Calculated properties

Task: estimate the r²SCAN+rVV10//rev-vdW-DF2 result for the reaction SiH3CH3* → CH3* + SiH3* on Si-terminated IrSi(011) (axes b < a < c) precovered with 7.6 Si per nm² (1.57 nm² cell) (remark: the same calculation in rev-vdW-DF2 missed its lab check on clean surfaces' barriers; the surface itself rearranges; it binds differently on the clean surface).
Answer: transition-state destabilisation relative to the clean surface, both energies referenced to the gas (positive = less stable) 0.05 eV

Q: What does r²SCAN molecular dynamics give for the recoil ejection of HfCl from the surface of reconstructed, initially unterminated m-HfO2(001) with 2 Cl substituting for each O (0.9 per nm²) (kick along the outward normal to the group HfCl as a whole, which has 4 Hf-O bonds to the surface and whose Hf lies 1.77 Å below the highest atom, 1.06 nm² cell at 0 K, one trajectory after a recoil of 20.65 eV, the departing fragment being the kicked atoms with any ligands that hung on them, less any that have broken away) (remark: may be off, as the trajectory didn't conserve energy well)?
A: The maximum backward pull on the departing fragment is 6.10 eV/Å and the fragment rise at F_max is 1.48 Å.

Task: estimate the rev-vdW-DF2 result for adsorbed SiH2I2 on the silicon-terminated (10-12) surface of NbSi2 already bearing 7.8 CH3 per square nanometer (1.53 nm² cell) (remark: the surface itself rearranges; an adsorbed state may be short-lived; it may split as it lands; may include a further rebuilding of the surface).
Answer: adsorbate net charge from Bader charge analysis 0.02 e, work function change upon adsorption, ΔΦ 0.09 eV and highest harmonic wavenumber of the adsorbate 2188 cm⁻¹

Task: estimate the PBEsol on HSE06 geometries result for a Mn_Si center in zinc-blende silicon carbide (3C polytype, charge -1, spin 2, about Cs symmetry, nucleus: Si with 4 C at 1.83 to 1.89 Å, 3.11 Å from the atom with the most spin) (remark: the isotropic part lacks core polarization).
Answer: isotropic HFCC of ²⁹Si -6.60 MHz and axial spin-dipolar term b of the ²⁹Si A-tensor (A∥ = a_iso + 2b) -0.45 MHz

Task: estimate the PBEsol on rescaled r²SCAN geometries result for a suspended (100)-oriented film, 3.15 nm in thickness, of cubic OsAl (No. 221) (21 atomic layers, both faces Al-terminated) (remark: not checked against measurements).
Answer: excess energy with respect to bulk at 0 K with metallic aluminum as the reference for surplus atoms 0.057 eV per atom and E_excess/A_nominal at 0 K (surplus atoms vs. metallic Al) 1.08 J/m2

Q: What does RPBE//rev-vdW-DF2 give for atomic chlorine on the Ni-terminated (100) surface of δ-Ni2Si (lattice axes b < a < c), precovered with 7.6 CH3 per nm² (1.05 nm² cell) (remark: the same calculation in rev-vdW-DF2 missed its lab check on clean surfaces; the layer rearranges into a higher form than its reference, and a lower one may exist; the search may have missed a lower arrangement of the layer)?
A: The energy of adsorption (negative = exothermic) is -1.75 eV and the adsorption energy relative to that on the clean surface (positive = destabilized) is 1.33 eV.

Q: What does DFT-r2SCAN give for (10-10) cleavage through a layer of substitutional Si on Ta sites in hexagonal tantalum nitride (TaN) (No. 187) (WC-type structure, 2.95 Si per nm² or 1 per 4 primitive cells of the plane, neutral cell, cut between atomic planes 1.70 Å apart, with N outermost on one side and Ta on the other) (remark: r2SCAN probably overstates the clean faces' magnetism)?
A: The maximum local magnetic moment at a rigid opening of 0.9 Å is 0.19 μB, the maximum local magnetic moment at a rigid opening of 1.4 Å is 0.67 μB, the maximum local magnetic moment at a rigid opening of 2.2 Å is 0.51 μB and the maximum atomic moment m_max in the large-separation limit of rigid cleavage is 0.42 μB.

Q: What does r²SCAN+rVV10 give for single Nb adatom on a free-standing pristine 1T-PtS2 monolayer (remark: not checked against measurements; at its deepest site the atom has taken the place of one Pt, which it pushed off)?
A: The through-sheet diffusion barrier from the deepest site is 2.37 eV.

Q: What does ωB97X-D3(BJ) give for the reactant complex of the gas-phase abstraction Sc(MeCp)3 + OH → Sc(cyclo[C(CH2)CHCHCHCH])(MeCp)2 + H2O (doublet)?
A: The entropy minus the summed entropies of the isolated reactants, all at 1 bar and 298 K is -121.9 J/(mol K), the d(Sc–O) of the additional bond between the reactants is 1.95 Å, the Sc–O Mayer BO (additional inter-reactant bond) is 1.03, the Hirshfeld charge of the first reactant fragment is 0.30 e and the net spin population on the first reactant fragment is 1.00.

Q: What does HISS give for Cu-on-In substitutional defect near the amorphous HfO2/amorphous In3GaZn2O8 heterointerface (0.6 Å into the amorphous In3GaZn2O8 from interface 2, at a site bonded to 6 O) (remark: one site in one model; not converged with the cell's size)?
A: The U_eff (q = -1) is 2.76 eV.

Q: What does r²SCAN+rVV10 give for a gain peak (mostly the As-H stretch of AsH2 bonded to Si) in the infrared difference spectrum (after less before, reacting groups only, field normal to the surface, 20 cm-1 line width) of the step AsH3(g) → AsH2* + H* (at the two atoms of one dimer (bare Si and bare C)) on clean Si(001)-(2×1) surface (2.4 nm² cell) (remark: not checked against measurements; the product may have lower forms)?
A: The IR intensity gain per cell, expressed as a single line of equal peak height is 3.4 km/mol.

Task: estimate the rev-vdW-DF2 result for adsorbed Si2H6 on the Si-terminated CoSi2(111) slab with a preadsorbed iPr-amd coverage of 1.3 nm⁻² (1.49 nm² cell, iPr-amd: N,N'-diisopropylacetamidinate) (remark: this method missed its lab check on clean surfaces; the clean surface's cell may differ in width).
Answer: adsorption energy relative to that on the clean surface (positive = destabilized) 0.02 eV

Task: estimate the HSE06 ΔSCF on r²SCAN geometries result for the Ta_Mo–H_i complex in 2H-molybdenum disulphide (No. 194) (2H polytype, at the measured lattice, charge 0, atom: S with 2 Mo at 2.42 Å and 1 Ta at 2.43 Å, 2.4 Å from the defect) (remark: such values missed their lab check, which had only other elements).
Answer: S 2p core-level shift relative to the perfect crystal -0.22 eV

Task: estimate the DFT-HSE06 result for an Ag_Ga center in wurtzite gallium nitride (No. 186) (charge -1, spin 1/2, about C3v symmetry, nucleus: Ga with 4 N at 1.92 to 1.96 Å, 1.92 Å from the atom with the most spin, mean of 3 alike) (remark: the isotropic part lacks core polarization).
Answer: gallium-69 hyperfine parameter along the principal axis of weakest coupling -53.9 MHz, gallium-69 hyperfine parameter along the principal axis of second-strongest coupling -55.8 MHz and ⁶⁹Ga A-tensor eigenvalue of largest magnitude -56.7 MHz

Q: What does ωB97X-D3(BJ) give for the insertion Ga(CH3)3(g) + GeH2(g) → Ga(GeH2CH3)(CH3)2(g)?
A: The separation in the product of the gallium and carbon atoms whose bond was cleaved is 3.67 Å, the Mayer bond order of the broken Ga-C bond in the product is 0.00, the length of the newly formed Ga–Ge bond in the product is 2.43 Å, the product Mayer bond order for the newly created Ga–Ge bond is 0.90, the length of the newly formed Ge–C bond in the product is 1.96 Å and the product Mayer bond order for the newly created Ge–C bond is 1.07.

Task: estimate the LDA + Kubo-Greenwood on PBEsol geometries result for Ru randomly substituted for Al in cubic aluminum (Al) (No. 225) (5.8 per 100 lattice sites, atoms at rest, averaged over directions).
Answer: ρ0 32.1 μΩ-cm and concentration-normalised residual resistivity of the defects 5.6 μΩ cm per % of sites

Task: estimate the optB88-vdW//rev-vdW-DF2 result for the reaction SiH3CH3* → CH3* + SiH3* on Ni/Si-terminated NiSi(111) precovered with 5.2 CH3 per nm² (1.16 nm² cell) (remark: the same calculation in rev-vdW-DF2 missed its lab check on clean surfaces' barriers; the barrier may be too high, as the path starts above the reactants' lowest state; the layer rearranges into a higher form than its reference, and a lower one may exist; the clean surface was searched harder than the layer; it binds differently on the clean surface).
Answer: transition-state destabilisation relative to the clean surface, both energies referenced to the gas (positive = less stable) 0.55 eV

Task: estimate the DD-r²SCAN result for the B_Si–Ga_Si complex in low quartz (silica) (in its lowest form at each charge) (remark: the pair may not be bound; not checked against measurements).
Answer: relaxation volume at charge -2, Fermi level at the top of the valence band -5.5 Å^3, relaxation volume at charge -2, Fermi level at the bottom of the conduction band -46.9 Å^3, formation energy shift per percent of tensile biaxial (001) strain, q = -2, at EF = EV 3 meV/%, dE_f/dε for uniaxial stress ∥ [100] (ε > 0 in tension, q = -2, EF = E_VBM, min. over orientations) -23 meV/% and formation energy change per unit tensile strain under [100] uniaxial stress, highest value over orientations, q = -2, EF at the valence band maximum 27 meV/%

Task: estimate the BEEF-vdW on rev-vdW-DF2 geometries result for an ordered monolayer of the phosphonic acid C10H6F17O3P (R-PO(OH)2 → RPO3* + H2, R = 1H,1H,2H,2H-perfluorodecyl) on clean Ta(110) (3.26 molecules per nm², 1 per cell) (remark: not checked against measurements).
Answer: average reaction energy per adsorbate (uncoated surface and gas as reference, negative = favourable) -4.64 eV and substrate workfunction (WF) before SAM deposition 4.99 eV

Q: What does r²SCAN+rVV10 give for the band of the symmetric W-F stretch of F bonded to W (one mode per cell) at the reacting site before the step WF4* → WF3* + F* (earlier: WF6 dissociates at its bond to F, then the fragment gives F to the face) on bare Ru(0001) (1.0 nm² cell) (remark: not checked against measurements)?
A: The infrared band strength per cell for out-of-plane polarisation is 62 km/mol.

Task: estimate the DFT-PBEsol result for Ge substituting for Al at the Σ3 (111)[1-10] symmetric tilt grain boundary in RhAl with the CsCl structure (one solute atom per 0.61 nm²) (remark: not checked against measurements).
Answer: minimum segregation energy over all sites, relative to a substitutional site in bulk RhAl (negative if bound) -0.77 eV

Q: What does r²SCAN on HSE06 geometries give for an Ir_Ti center in rutile titanium dioxide (No. 136) (charge +3, spin 1, about D2h symmetry, nucleus: Ti with 6 O at 1.84 to 2.10 Å, 3.08 Å from the atom with the most spin, mean of 2 alike) (remark: hardly checked against measurements for such a metal; the ground state is unsure; in a test radical the isotropic part was over 25% off the all-electron value)?
A: The isotropic part of the ⁴⁷Ti hyperfine tensor is -5.59 MHz and the ⁴⁷Ti anisotropic hyperfine coupling b (A∥ = a + 2b) is -1.09 MHz.

Task: estimate the PBEsol on HSE06 geometries result for the O_N–Ti_Al complex in 2H-aluminum nitride (charge +1, spin 1/2, about Cs symmetry, nucleus: Al with 4 N at 1.89 to 1.90 Å, 3.18 Å from the atom with the most spin, mean of 2 alike) (remark: the isotropic part lacks core polarization).
Answer: a_iso(²⁷Al) 4.37 MHz and ²⁷Al anisotropic hyperfine constant b (A∥ = a + 2b) 0.75 MHz

Q: What does ωB97X-D3(BJ) give for the transition state of the gas-phase oxidative addition Rh(C2H4)2(acac) + HBr → RhH(C2H4)2(acac)Br (singlet path; acac: acetylacetonate)?
A: The bond-breaking Br···H distance is 1.88 Å, the Mayer bond order for the Br-H bond being cleaved is 0.31, the interatomic distance R(Rh-Br) of the incipient bond is 2.64 Å, the Mayer bond order (MBO) of the Rh–Br bond being formed is 0.64, the interatomic distance R(Rh-H) of the incipient bond is 1.57 Å and the Mayer bond order (MBO) of the Rh–H bond being formed is 0.58.

Task: estimate the r²SCAN on r²SCAN+rVV10 geometries result for an O atom (in C6H17HfN2O; bonded to H and Hf) of the adsorbed product of the step O-Hf(NEtMe)3* + H2O → O-Hf(NEtMe)2(OH)* + HNEtMe (earlier: Hf(NEtMe)4 binds at O-H and loses NEtMe as HNEtMe) on amorphous InGaZnO4 with 6.9 OH per nm² (coverage 0.86 per nm²) (remark: one small patch, and a learned potential made the glass; the surface is metastable, as it has a lower form; the product may have lower forms).
Answer: Bader atomic charge q(O) in the electronic ground state -1.32 e, Bader charge on core-ionised O, counting the hole's positive charge -0.93 e and extra electrons in the adsorbate's Bader volumes with the core hole relative to the ground state (overestimate of charge transfer) 0.17

Task: estimate the RPBE//rev-vdW-DF2 result for the reaction AlH3F* + RuF4* → RuHF4* + AlH2F* on Al/Ru-terminated RuAl(110) (remark: the path may rise further; only an estimate, as no saddle converged; further bonds break past the saddle).
Answer: ETS − EIS, with the reactants adsorbed separately as the initial state 0.17 eV

Task: estimate the rev-vdW-DF2//r²SCAN+rVV10 result for the etch step CH2F2(g) → CH2F (on 1 Ge) + F (on 1 Ge) (CH2F2 breaking its C-F bond) on bare Ge(111), with adatoms and rest atoms (2×2) (1.66 nm² cell) (remark: not checked against measurements).
Answer: activation energy from the adsorbed state 1.19 eV, ETS (relative to separated reactants) 0.99 eV, backward barrier 2.20 eV and effective barrier (largest energy rise from an earlier to a later state along the pathway) 1.19 eV

Q: What does rev-vdW-DF2 give for solid Os(cod)(acac)2 (molecular crystal, space group P21/c, 4 formula units per primitive cell, hypothetical packing copied from the Ru analogue)?
A: The density is 1.898 g/cm3 and the lattice parameter (unique axis) is 15.966 Å.

Task: estimate the DFT-PBEsol result for a 6-atom Re cluster on the bare TiC(100) surface (lowest form found, unreacted with the surface) (remark: the same calculation in r2SCAN+rVV10 missed its lab check).
Answer: energy released per atom when isolated adatoms aggregate into the cluster (positive if exothermic) 1.60 eV, ΔE for detaching one adatom to infinite separation on the surface 2.71 eV, E_f/atom, referenced to the bulk metal 1.67 eV, average energy per atom needed to remove all atoms of the cluster from the surface to vacuum as free atoms 7.12 eV, energy to split into supported clusters of 4 and 2 atoms 3.03 eV and energy to split into supported clusters of 3 and 3 atoms 4.99 eV

Task: estimate the RPBE on rescaled r²SCAN geometries result for a suspended (001)-oriented film, 2.98 nm in thickness, of orthorhombic titanium disilicide (TiSi2) (No. 70) (with a the shortest axis and c the longest, 14 atomic layers, with 5.1 F atoms/nm² adsorbed in an ordered layer on the top face) (remark: this method missed its lab check on elements' work functions).
Answer: work function Φ averaged over both faces 4.56 eV

Q: What does LAK on r²SCAN geometries give for a Zn atom (bonded to 4 O; 3.88 Å from the defect) at interstitial H (charge -1; as a hydroxyl; nearest metals Zn at 2.4 Å, Zn at 2.5 Å, Ga at 2.5 Å, In at 2.8 Å and Ga at 3.0 Å) in amorphous 2:1:3 indium-gallium-zinc oxide (remark: such values missed their lab check; a learned potential made the glass; metals trap two of the electrons, and in HSE06 such forms are almost never as stable as charge +1; includes a lasting rearrangement of the glass)?
A: The C_Q (e²qQ/h) of ⁶⁷Zn is 12.4 MHz.

Task: estimate the DFT-r2SCAN result for the (110) surface of PbSe (Fm-3m) (17.5 Å slab, relaxed in the 1×1 cell, cut between atomic planes 2.18 Å apart, with Pb and Se outermost on both sides, for the Pb atom 1.92 Å below the outermost atom).
Answer: atomic displacement along the outward surface normal from the bulk-truncated position 0.16 Å, lateral atomic relaxation from the bulk-truncated position 0.09 Å, partial charge from Bader analysis 0.93 e and d_min(Pb-Se) 2.912 Å